Simulation summary

Au3InGaSn (space group P21/m), neutral Sn vacancy, 24-atom cell, from the pure elements
functional: OFR2
remark: doubtful: it includes the strain energy of another functional's geometry
formation energy: 0.99 eV

Ba$_{2}$SrPbSe$_{4}$ (space group P2/m), V$_\text{Ba}$ (q = 0) center (site 2 of 2), 32-atom cell, from the pure elements
functional: r2SCAN+rVV10
remark: doubtful: it includes the strain energy of another functional's geometry
formation energy: 7.43 eV

SrPtAuIn (space group R3m), V$_\text{Sr}$ (q = 0) center, 32-atom cell, from the pure elements
functional: PET-OMat-S (machine-learned potential)
formation energy: 3.08 eV

Pt2Cu3Al4 (space group P2/m), neutral Cu vacancy (next to 5 Al, 2 Cu and 3 Pt), 36-atom cell, from the pure elements
functional: MACE-MPA-0 (machine-learned potential)
formation energy: 0.45 eV

Mg3CdSn2O8 (space group C2/m), neutral Sn vacancy, 28-atom cell, from the pure elements
functional: r2SCAN meta-GGA
formation energy: 10.51 eV

InAl$_{3}$As$_{3}$Sb (space group Amm2), In$_\text{Sb}$ (q = 0) center, 32-atom cell, from the pure elements
functional: r2SCAN meta-GGA
formation energy: 2.47 eV

Tl$_{2}$CdGeSe$_{4}$ (space group I$\bar{4}$2m), Ge$_\text{Se}$ (q = 0) center, 32-atom cell, from the pure elements
functional: PET-OMAD-S (machine-learned potential)
formation energy: 2.32 eV

ordered Cd$_{0.25}$Zn$_{0.75}$S (space group R3m), V$_\text{Zn}$ (q = 0) center (site 1 of 3), 32-atom cell, from the pure elements
functional: PET-OMAD-S (machine-learned potential)
formation energy: 3.97 eV